First-principles data

At the r2SCAN molecular dynamics level, one impact of a neutral 25 eV Ar atom on hydroxylated monoclinic HfO2(-111), with 2.3 terminal OH, 2.3 bridging OH and 2.3 H2O per nm² (incident along the normal, aimed at a point 0.1 Å from the highest Hf atom, on a line that passes 1.78 Å from O 1.0 Å below the top and 0.10 Å from Hf 2.1 Å below the top, slab at 0 K, depths below the host's highest atom, negative above it) (remark: one trajectory, not a mean) shows a projectile–nearest-atom separation at 39.8 fs of 2.21 Å, a projectile–nearest-atom separation at 48.8 fs of 2.86 Å, a projectile–nearest-atom separation at 57.8 fs of 3.12 Å and a projectile–nearest-atom separation at 66.8 fs of 3.33 Å. According to RPBE on r2SCAN geometries, indium interstitial in amorphous W2C (initially placed in the largest voids and relaxed, averaged over sites) (remark: the same calculation in r2SCAN missed its lab check; a learned potential made the glass; single hops understate the barrier to diffusion) has a lowest single-hop migration barrier of 2.55 eV. According to r2SCAN-D4/SMD//B3LYP-D4, the aqueous cleavage of the Si-N bond of SiF3-N(CH3)2 (a cluster model of SiCN) by OH⁻ (3 further explicit waters, etchant at 1 mol/L, associative path) (remark: this method missed its lab check) has a relative free energy ΔG of the adduct INT3 at 25 °C with the separated reactants as reference of -78.9 kJ mol⁻¹ and a Gibbs free energy change from the separated reactants to the product complex at 25 °C of -119.3 kJ mol⁻¹. According to RPBE, copper grain boundary diffusion in fcc rhodium at the Σ9 (221)[1-10] symmetric tilt GB (remark: the same calculation in r2SCAN missed its lab check) has an E_seg relative to the most stable bulk Rh site (negative = bound) of -0.11 eV. According to r2SCAN, diffusion of interstitial rhodium in ZrSi2 (zirconium disilicide) [Cmcm, orthorhombic] (axis convention c < a < b) has a QTAIM charge of Rh in the ground-state configuration of -2.10 e, a magnetic moment of Rh in the lowest-energy state of 0 μB, a defect-induced volume change upon relaxation, lowest-energy state of 16.3 Å3, a closest Rh-Si contact in the lowest-energy structure of 2.30 Å and a closest Rh-Zr contact in the lowest-energy structure of 2.96 Å. At the B2GP-PLYP-D3(BJ)//ωB97X-D3(BJ) level, the gas-phase ion-pair formation e⁻ + ZrF(NMe2)2 → ZrF(NMe2)⁻ + NMe2⁺ (rearranged) + e⁻ (remark: not checked against measurements) shows an E_th (thermochemical, 0 K) of 9.21 eV. At the r2SCAN level, Zr diffusion along the Σ3 (112)[1-10] symmetric tilt grain boundary in fcc Cu (remark: this method missed its lab check) shows a diffusion activation energy along [1-10], including any defect formation of 1.12 eV, a diffusion activation energy along [11-1], including any defect formation of 1.75 eV, a minimum activation energy over directions, referenced to bulk diffusion of -0.43 eV and a Q_gb − Q_v + E_seg (minimum over directions, E_seg < 0 for segregation) of -1.14 eV. According to HISS, a C dangling bond (backed by three Si, a C adatom over a second-layer C) near the interface of SiO2 on the polar faces of 4H-SiC (0.5 Å into the amorphous SiO2 from interface 1, the Si face, (0001), of 4H-SiC against SiO2, total charge 0, reaction: among the atoms of C• + H2O, a step that breaks Si-C and O-H and forms C-H) (remark: one path at one site in one model; the start is hardly a minimum; not checked against measurements) has a reaction energy, ΔE of -3.49 eV. At the r2SCAN+rVV10 level, one adsorbed Mg atom on an Ti(0001) substrate (no reaction with the surface) (remark: this method missed its lab check; the slab's magnetism may be an artefact) shows an energy released on adsorbing a free atom from vacuum (positive if exothermic) of 2.14 eV. At the r2SCAN level, an In atom (bonded to 6 O; 2.73 Å from the defect) at interstitial H (charge -1; as a hydroxyl; nearest metals In at 2.5 Å, Ga at 2.6 Å, In at 2.6 Å, In at 2.7 Å and In at 3.3 Å) in amorphous oxide of In and Ga in the atomic ratio 2:1 (remark: not checked against measurements; a learned potential made the glass; metals trap two of the electrons, and in HSE06 such forms are almost never as stable as charge +1; without the cell's charged background, about 0.2 eV higher per unit of positive charge; with the core hole its sign may differ) shows an initial-state In 1s core-level binding energy shift relative to the In average in the defect-free film of -0.06 eV and an In 1s binding energy shift without final-state effects, relative to the same atom in the absence of the defect of 0.15 eV. At the r2SCAN+rVV10 level, the band of the bend of OH bonded to two Al (mixed with the bend of OH bonded to two Al and Mo; the 4th highest in wavenumber of 7 such; one mode per cell) at the reacting site before the step O-H* + (O)2MoF4* → (O)3MoF3* + HF (earlier: MoF6 binds at O-H and loses F as HF, then the grafted group loses F as HF to another O-H) on hydroxyl-terminated α-Al2O3(0001) (15.3 μ-OH/nm²) (A_cell = 1.4 nm²) (remark: not checked against measurements) shows an integrated IR absorption intensity per cell, polarised along the surface normal of 32 km/mol. According to PW6B95-D3(BJ)//ωB97X-D3(BJ), gas-phase oxidative addition of SiH2Cl2 at Rh(C2H4)2(acac) to form Rh(SiH2Cl)(C2H4)2(acac)Cl (acac: acetylacetonate) (remark: the same calculation in ωB97M-V missed its lab check on transition metals' reaction enthalpies) has a reaction enthalpy ΔH_r (298 K) of 14.2 kJ mol⁻¹. At the r2SCAN with a full core hole level, an O atom (neighbours In at 2.13 Å (which has 6 O), In at 2.16 Å (6 O), In at 2.28 Å (6 O), In at 2.30 Å (6 O)) in amorphous In-Ga-Zn oxide (In:Ga:Zn = 10:1:1) (defect-free, quenched sample 6, 1 eV broadening, energy scale calibrated to ZnO's measured peak) (remark: not checked against measurements; a learned potential made the glass) shows an O K-edge absorption intensity at the top of peak 1 of 3 (as a cross section) of 1.03 Mb, an O K-edge XANES peak height (absolute cross section, 2nd of 3 peaks) of 0.75 Mb and an O K-edge NEXAFS cross section at the 3rd of 3 maxima of 0.75 Mb. According to PBEsol on HSE06 geometries, Zn on Ti's site in tetragonal SrTiO3 [I4/mcm] (charge -1, spin 1/2, about C1 symmetry, nucleus: O with 1 Ti at 1.83 Å, 1 Zn at 2.06 Å and 3 Sr at 2.60 to 2.81 Å, 3.04 Å from the atom with the most spin) (remark: this charge is never the stable one; some of the distortion may be the host's own) has a Fermi contact hyperfine coupling a_iso of ¹⁷O of -3.93 MHz, a uniaxial hyperfine constant b of the oxygen-17 nucleus (A∥ = a + 2b) of -3.80 MHz, a ¹⁷O nuclear quadrupole coupling e²Qq/h of -0.91 MHz and a local spin population from Voronoi analysis of 0.023 electrons. At the r2SCAN+rVV10 level, a top Cu atom (originally bonded to 4 Cl) carrying 2 NH2 (the surface has 2 Cl fewer) on (001) CuCl2 (A = 1.67 nm² per surface cell) (remark: a lower magnetic state may exist; another spin state is close in energy; its electronic state is in doubt) shows a Bader charge q of the copper atom of 1.03 e, a sum of the Bader charges of the ligands of -0.67 e, an outward displacement of the Cu atom of -0.04 Å, a shortest Cu–surface bond length of 2.32 Å and a number of bonds anchoring the copper atom to the surface that remain of 2. At the HSE06 on r2SCAN geometries level, an O atom (bonded to 4 Zn at 1.96 to 2.09 Å) in amorphous oxide of Ga and Zn in the atomic ratio 1:5 (non-defective cell, melt-quench realization 7) (remark: such values missed their lab check; a learned potential made the glass) shows a ¹⁷O quadrupolar coupling constant C_Q of -1.70 MHz.